| compound | symmetry | method | result |
|---|---|---|---|
| layered lithium chromite | - | HSE06 | calculated least direct gap 5.03 eV |
| InAg2BS4 | I-4 | HSE06 | calculated least direct gap 2.39 eV; calculated band gap with spin-orbit coupling 2.13 eV |
| In2MgCu2S5 | Cm | HSE06 | calculated least direct gap 1.29 eV; calculated band gap with spin-orbit coupling 1.29 eV |
| Hf6ThCa2O16 | R-3 | HSE06 | calculated least direct gap 6.01 eV; calculated band gap with spin-orbit coupling 5.85 eV |
| SnAg2Rb2Se4 | C222 | r2SCAN+rVV10 | calculated least direct gap 0.99 eV |
| pseudobrookite TiSc2O5 | - | HSE06 | calculated least direct gap 5.03 eV |
| LiGeTe2 | P-1 | HSE06 | calculated least direct gap 1.22 eV; calculated band gap with spin-orbit coupling 0.93 eV |
| antiperovskite lithium oxide bromide | - | HSE06 | calculated least direct gap 5.90 eV |
| AlHg2AgSe4 | I-42m | HSE06 | calculated least direct gap 0.99 eV; calculated band gap with spin-orbit coupling 0.90 eV |
| AlNbO4 | Pm | HSE06 | calculated least direct gap 3.16 eV; density 4.31 g/cm³ |
| SnAl4O7 | Pmn2_1 | HSE06 | calculated least direct gap 5.08 eV; calculated band gap with spin-orbit coupling 4.65 eV |
| InBi3Se6 | R3m | HSE06+D3 | calculated least direct gap 0.77 eV; density 7.63 g/cm³; energy above competing phases 2 meV/atom |